Simulation summary

Formula & Symmetry & Case & Method & Remark & Result \\
\hline
inverse Heusler Fe2CoSi & F-43m & - & optPBE-vdW & - & density of states within about 0.2 eV of the Fermi energy 0.407 states/eV per atom; avg. Fermi velocity v$_{F}$ 4.087 10⁵ m/s; spin polarization near the Fermi level 50.57 %; Hill-averaged shear modulus G$_{H}$ 89.36 GPa; E$_{Hill}$ 235.4 GPa; C11 281.9 GPa \\
UPSe & P4/nmm & - & GGA-PBEsol & - & density of states within about 0.2 eV of the Fermi energy 1.950 states/eV per atom; spin polarization near the Fermi level 80.07 %; Hill-averaged shear modulus G$_{H}$ 46.78 GPa; E$_{Hill}$ 121.7 GPa; C11 173.8 GPa; C12 90.96 GPa \\
Nb$_{2}$TaSiGe$_{5}$ & C2 & -1.2% biaxial strain in the (001) plane & r2SCAN+SOC & doubtful & density of states within about 0.2 eV of the Fermi energy 0.361 states/eV per atom \\
TiRhCoTl & I$\bar{4}$m2 & on the lattice of TiRhCoCd & GGA-PBEsol & - & density of states within about 0.2 eV of the Fermi energy 0.602 states/eV per atom; avg. Fermi velocity v$_{F}$ 2.863 10⁵ m/s; spin polarization near the Fermi level 38.45 %; Hill-averaged shear modulus G$_{H}$ 45.23 GPa; E$_{Hill}$ 127.3 GPa; maximum local spin moment 0.816 μ_B \\